Crystal; Space group; Functional; Result
yttrium tin antimonide (Y3SnSb4); Pm-3m, No. 221; AM05; energy of formation -0.84 eV/atom
Y-Rh-Al-Ga compound Y2Rh4Al3Ga; Amm2, No. 38; DFT (r2SCAN); mean distance from Al to its 5 nearest neighbours 2.452 Å
Sr4IrRu; P4/mmm; BLYP; "density of states within about 0.4 eV of the Fermi level 0.873 states/eV per atom; highest zone-centre vibration of the computed cell 161.3 cm⁻¹"
Be2Cs2Br5Cl; Cm, No. 8; DFT (PBEsol); bulk modulus 9 GPa